DFT results

Formula & Space group & Functional & Result \\
\hline
Ca$_{2}$CdAs$_{2}$ & Cmc2$_{1}$ & r²SCAN, of the electrons alone, at long wavelengths & birefringence δ 0.092; n 3.040 \\
double perovskite Sr$_{2}$LuSbO$_{6}$ & P2$_{1}$/c & HSE & enthalpy of formation -2.75 eV/atom \\